{"compound": "monoclinic Br3Cl3Ti2", "space_group": "Pm", "method": "optB88-vdW", "max. atomic spin moment ms [μ_B]": 0.000}
{"compound": "rhombohedral silver chromium diselenide", "space_group": "R3m", "system": "biaxially strained by +1% in the (0001) plane", "method": "DFT-PBE", "max. atomic spin moment ms [μ_B]": 2.855, "measured": "unstrained AgCrSe2 (R3m): ordered moment = 2.7 μB (for Cr, neutron diffraction)"}
{"compound": "hexagonal NaBeSb (sodium beryllium antimonide)", "space_group": "P6_3/mmc", "system": "aluminum dopant on a beryllium site, -1.6% biaxial strain in the (0001) plane, 1/8 doping", "method": "DFT (r2SCAN)", "max. atomic spin moment ms [μ_B]": 0.076}
{"compound": "monoclinic Ga2Al2SnO8 (gallium aluminum tin oxide)", "space_group": "C2/m", "system": "phosphorus dopant on an oxygen site (next to 2 Al and 1 Sn), 6.25% P doping", "method": "rSCAN", "max. atomic spin moment ms [μ_B]": 0.378}